DFT results

| Crystal | Space group | Functional | High-frequency dielectric constant ε$_{∞}$ (r2SCAN) |
|---|---|---|---|
| Sr$_{5}$Mg$_{6}$Hg$_{4}$P$_{10}$ | C2/m | DFT (r2SCAN) | 9.13 |